formula	system	method	remark	indium-115 quadrupolar coupling C_Q [MHz]	asymmetry parameter η of the electric field gradient tensor
low-density a-InGaZnO4 model with ρ = 5.24 g·cm⁻³	In atom (neighbours O at 2.08, 2.09, 2.21 and 2.31 Å; H at 1.80 Å; nearest metal Zn at 3.15 Å; 1.8 Å from the defect) at an O vacancy holding one H (charge +1; as H on metal; the missing O was bonded to 2 In and 2 Zn; nearest metals In at 2.2 Å, Zn at 2.3 Å, Zn at 3.2 Å, In at 3.3 Å and Ga at 3.5 Å)	LAK on r²SCAN geometries	such values missed their lab check, which had only other elements; a learned potential made the glass; includes a lasting rearrangement of the glass	-312	0.39